Calculated properties

crystal  symmetry  case  method  remark  result
MnCo2Zn  Fm-3m  -  DFT (LDA)  -  volume per atom 10.6 A^3/atom
HfS$_{2}$Se$_{2}$Ti  Pm  V$_{S}^{×}$ defect (next to 1 Hf and 2 Ti), 24-atom supercell, referenced to the pure elements  r2SCAN+D3(BJ)  -  energy of formation 2.88 eV
CGe$_{7}$Si$_{8}$  Pmm2  V$_{Si}^{×}$ defect (site 2 of 6), 32-atom supercell, referenced to the pure elements  DFT-PBEsol  -  energy of formation 2.02 eV
MgFe4Sn6  I-42m  (100) surface, 9.8 Å film  SevenNet-0 (machine-learned potential)  -  surface energy γ 1.08 J m-2
Au$_{3}$BiGa$_{4}$Sr$_{2}$  C222  Pd$_{Au}$ defect (5-fold site), site fraction 1/9  DFT-PBEsol  -  electronic density of states near the Fermi level (within about 0.4 eV) 0.394 states/eV per atom
Ag$_{2}$CaGa$_{2}$  I4/mmm  Sn$_{Ga}$ defect, site fraction 1/18  DFT (r2SCAN)  -  substitution energy 0.08 eV
MoO$_{8}$Sr$_{4}$V  Cmmm  Sr$_{i}^{×}$ defect, 28-atom supercell, referenced to the pure elements  DFT-PBEsol  doubtful  energy of formation 3.97 eV
BaSiF6  Fm-3m  (110) surface, 6.0 Å film  hybrid DFT (HSE06)  -  theoretical smallest direct gap 7.470 eV
Ag2CdGeTe4  Fmm2  -  PET-MAD-S 1.6+D3(BJ) (machine-learned potential)  -  volume per atom 31.7 A^3/atom
Hf$_{2}$Pt$_{9}$Zn  P4/mmm  Pd$_{Pt}$ defect (site 2 of 4), site fraction 1/18  DFT (r2SCAN)  -  substitution energy 0.26 eV
CrN$_{5}$Nb$_{4}$  I4/m  (100) slab, 13.7 Å thick film  DFT (r2SCAN)  -  theoretical electronic band gap 0.00 eV
Mg2Pd4Sn3  C2/m  (110) surface, 7.8 Å film  HSE12  -  theoretical electronic band gap 0.00 eV
YScInN3  Pmmn  (010) surface, 4.7 Å film  SCAN+rVV10  -  CBM depth below vacuum 2.25 eV
AlC$_{3}$Nb$_{4}$  P6$_{3}$/mmc  Si$_{C}$ defect (site 1 of 2), Si doping level: 4.17%  HISS  -  electronic density of states near the Fermi level (within about 0.4 eV) 0.257 states/eV per atom
Ag3AuSe2  R32  (10-10) surface, 6.3 Å film  DFT-PBEsol  -  mean nearest-neighbour distance 2.520 angstrom; z$_{max}$ − z$_{min}$ of the slab's atomic positions 5.169 angstrom; min. internuclear distance 2.445 angstrom
CoGaHfRh  F-43m  (110) slab, 6.5 Å thick film  DFT-PBEsol  -  theoretical electronic band gap 0.00 eV